DFT results

With r2SCAN, we obtain for an extra Na atom in amorphous Y2Si2O7 (charge +1, mean over cells) (remark: a learned potential made the glass) a Bader charge of Na (at the start of migration) of 0.90 e, a net spin moment (at the start of migration) of 0 μB, a distance from Na to its nearest atom (at the start of migration) of 2.28 Å and a strain energy of the glass (at the start of migration) of 0.37 eV.
With r2SCAN ΔSCF on r2SCAN+rVV10 geometries, we obtain for an O atom (bonded to C and Hf, and to Al of the surface; O-C 1.42 Å, O-Hf 2.33 Å, O-surface Al 1.85 Å) of intact adsorbed Hf(OMe)4 on amorphous Al2O3 surface at a coverage of 7.2 OH per nm² (adsorption density 0.90 nm⁻²) (remark: not checked against measurements; one small patch, and a learned potential made the glass; the surface is metastable, as it has a lower form; partly dissociated, with a bond stretched by over 18%; a bond of the surface opens) a core-level O 1s binding-energy shift (relative to O bonded to C and Hf in gaseous Hf(OMe)4) of -0.32 eV, an initial-state part of the O 1s shift (relative to O bonded to C and Hf in gaseous Hf(OMe)4) of 0.33 eV and a final-state (screening) part of the O 1s shift (relative to O bonded to C and Hf in gaseous Hf(OMe)4) of -0.65 eV.
With ωB97X-D3(BJ), we obtain for the transition state of the gas-phase reaction CoCp(CO) + Si(NH2)(OSiH3)3 → CoH(NHSi(OSiH3)3)Cp(CO) (triplet path; second reactant: a molecular model of an amino group on oxide; surface modeled: silicon oxynitride) a magnitude of the imaginary frequency of 833 cm-1, a total Hirshfeld charge on the first reactant's atoms of 0.18 e and a net spin population on the first reactant's atoms of 1.99.
With PBEsol, we obtain for Ba-alloyed SrTiO3 perovskite with 1 Ba on the Sr sublattice per 4 formula units ((111) film at +2% biaxial strain, space group Pm, pseudocubic axes a ≤ b ≤ c) (remark: not checked against measurements; for one orientation of the dopants; omits the quantum motion that keeps real SrTiO3 non-polar; includes local shifts around the defects) a mean polar displacement of Ti along a of 0.108 Å, a mean polar displacement of Ti along b of 0.096 Å and a mean polar displacement of Ti along c of 0.096 Å.